Calculated properties

Q: What does r2SCAN+rVV10 give for Ba/Nb co-doped tetragonal Hf$_{0.5}$Zr$_{0.5}$O$_2$ (P42/nmc) with 6.25% Ba and 12.5% Nb on the cation sites (zero pressure, one Hf$_{13}$Zr$_{13}$Nb$_4$Ba$_2$O$_{64}$ SQS) (remark: not checked against measurements; the tetragonal cell is distorted, and is tetragonal only on average; the cell is held, and may deform if free)?
A: The mean optical permittivity is 4.95.

Q: What does r2SCAN+rVV10 give for HfO$_2$ in the tetragonal P42/nmc structure with Ho replacing 6.25% of the cations, charge-balanced by vacancies on 1.56% of the O sites (zero pressure, one Hf$_{30}$Ho$_2$O$_{63}$ SQS) (remark: not checked against measurements)?
A: The mean optical permittivity is 4.73.

Task: estimate the GGA-PBEsol result for polar o-ZrO$_2$ with 6.25% of the cations replaced by Nd and 1.56% of the O sites left vacant as compensation ((111) epitaxial film, -2% biaxial strain, alloy modeled by one Zr$_{30}$Nd$_2$O$_{63}$ SQS) (remark: not checked against measurements).
Answer: mean optical permittivity 5.44

Q: What does HSE give for Ge/Ti co-doped tetragonal ZrO$_2$ (P42/nmc) with 6.25% Ge and 6.25% Ti on the cation sites (zero pressure, one Zr$_{28}$Ge$_2$Ti$_2$O$_{64}$ SQS) (remark: not checked against measurements; the tetragonal cell is distorted, and is tetragonal only on average)?
A: The mean optical permittivity is 4.71.

Q: What does HSE give for polar o-Hf$_{0.5}$Zr$_{0.5}$O$_2$ with 12.5% of the cations replaced by Ho and 3.12% of the O sites left vacant as compensation (zero pressure, one Hf$_{14}$Zr$_{14}$Ho$_4$O$_{62}$ SQS) (remark: not checked against measurements)?
A: The mean optical permittivity is 4.42.

Q: What does GGA-PBEsol give for tetragonal (P42/nmc) ZrO2 with Ge on 6.25% of the cation sites and Sn on 6.25% of the cation sites (stress-free, one quasi-random Zr28Ge2Sn2O64 cell) (remark: not checked against measurements; the cell is held, and may deform if free)?
A: The mean optical permittivity is 5.47.

Q: What does r²SCAN give for monoclinic (P21/c) Hf0.5Zr0.5O2 with Pr on 18.8% of the cation sites and compensating vacancies on 4.69% of the O sites (stress-free, one quasi-random Hf13Zr13Pr6O61 cell) (remark: not checked against measurements; the monoclinic phase is strongly distorted)?
A: The mean optical permittivity is 4.53.

Task: estimate the r2SCAN+rVV10 result for polar o-phase HfO$_2$ (Pca21, No. 29) with anion-site fractions of 1.56% N and 1.56% H (σ = 0, Hf$_{32}$O$_{62}$NH supercell) (remark: not checked against measurements).
Answer: mean optical permittivity 4.79

Q: What does r²SCAN give for Hf$_{0.5}$Zr$_{0.5}$O$_2$ in the tetragonal P42/nmc phase with 3.12% anion-site N substitution and compensating vacancies on 1.56% of the O sites (Hf$_{16}$Zr$_{16}$O$_{61}$N$_2$ SQS supercell, one configuration, matched to the polar phase's (111) plane at -2% biaxial strain, own lowest-energy orientation) (remark: not checked against measurements; the tetragonal cell is distorted, and is tetragonal only on average)?
A: The mean optical permittivity is 4.77.

Q: What does GGA-PBEsol give for tetragonal (P42/nmc) ZrO2 with N on 3.12% of the anion sites and Cl on 3.12% of the anion sites (stress-free, Zr32O60N2Cl2 cell) (remark: not checked against measurements; the tetragonal cell is distorted, and is tetragonal only on average)?
A: The mean optical permittivity is 5.67.

Q: What does GGA-PBEsol give for monoclinic (P21/c) Hf0.5Zr0.5O2 with Se on 6.25% of the anion sites (stress-free, one quasi-random Hf16Zr16O60Se4 cell) (remark: not checked against measurements)?
A: The mean optical permittivity is 5.96.

Task: estimate the r2SCAN+rVV10 result for monoclinic (P21/c) HfO2 with Ba on 3.12% of the cation sites and W on 3.12% of the cation sites (stress-free, one quasi-random Hf30BaWO64 cell) (remark: not checked against measurements).
Answer: mean optical permittivity 4.69

Q: What does r2SCAN+rVV10 give for (Y, W) co-doped monoclinic ZrO$_2$ (P21/c) with 6.25% Y and 3.12% W on the cation sites (zero pressure, one Zr$_{29}$Y$_2$WO$_{64}$ SQS) (remark: not checked against measurements)?
A: The mean optical permittivity is 4.91.

Q: What does LDA give for ZrO$_2$ in the monoclinic P21/c phase, V substituting on 3.12% of cation sites and N on 1.56% of anion sites (zero pressure, one Zr$_{31}$VO$_{63}$N SQS) (remark: not checked against measurements)?
A: The mean optical permittivity is 5.43.

Task: estimate the HSE result for non-centrosymmetric orthorhombic Pca21 Hf$_{0.5}$Zr$_{0.5}$O$_2$ with S on 1.56% of the anion positions (zero pressure, one Hf$_{16}$Zr$_{16}$O$_{63}$S SQS) (remark: not checked against measurements).
Answer: mean optical permittivity 4.64

Q: What does GGA-PBEsol give for m-HfO$_2$ in P21/c co-substituted on the anion sublattice by N (3.12%) and H (3.12%) (σ = 0, Hf$_{32}$O$_{60}$N$_2$H$_2$ supercell) (remark: not checked against measurements)?
A: The mean optical permittivity is 5.07.